Computed values

WZrTe8 (P422), -2% biaxial strain parallel to (110)
functional: PET-MAD-S 1.6 (machine-learned potential)
average volume per atom: 30 Å^3/atom